{"formula": "RuO(MeCp) adsorbed on Ru(0001)", "xc": "rev-vdW-DF2", "shortest bond from adsorbate Ru to surface Ru [Å]": 2.54, "shortest bond from adsorbate O to surface Ru [Å]": 2.04, "longest Ru-C bond length within the adsorbate [Å]": 2.24, "longest C-C bond length within the adsorbate [Å]": 1.49, "Ru-O bond length within the adsorbate [Å]": 2.08}